DFT results

[r²SCAN] BaPtSi₃(100) surface (I4mm), 8.8 Å slab: vacuum work function = 3.60 eV
[GGA-PBE] Co₂Cu (P3̄m1) (remark: doubtful: it includes the strain energy of another functional's geometry): E_form = 0.09 eV/atom
[BLYP] Fe2P-type Pt₂Ge: N(E) within ~0.4 eV of EF = 0.236 states/eV per atom
[rev-vdW-DF2] Hf₃ZrS₈ (P2/m), sheet, 2 layers thick: conduction band minimum below the vacuum level = 5.48 eV
[GGA-PBE] TiCoNi₂Al₂ (Amm2): N(E) within ~0.4 eV of EF = 0.672 states/eV per atom
[HSE06@PBE] Mg2Cd2Se3Te (P3m1): calculated minimum direct band gap = 1.644 eV
[SevenNet-0 (machine-learned potential)] In₄AlP₅ (Cm), V_In⁰ defect (site 4 of 4), pure-element reservoirs, 30-atom supercell: ΔEf = 2.62 eV
[r²SCAN] Ag₂HgSiTe₄(100) surface (I4̄2m), 15.7 Å slab: γ_surf = 0.36 J/m²
[revPBE+D3(BJ)] CuPt-ordered GaAlAs2 (R3m), (11-20) surface, 8.0 Å film: conduction band minimum below the vacuum level = 3.86 eV
[r2SCAN+rVV10] Ag₃Al (Pmmn): N(E) within ~0.2 eV of EF = 0.295 states/eV per atom
[GGA-PBEsol] B1 lead telluride(110) surface, 11.4 Å slab: conduction band minimum below the vacuum level = 4.31 eV [measured: PbTe (Fm-3m): electron affinity 4.6 eV]
[PBE+D3(BJ)] PtSSe (C2/m), Br_S defect, site fraction 1/12: N(E) within ~0.4 eV of EF = 0.245 states/eV per atom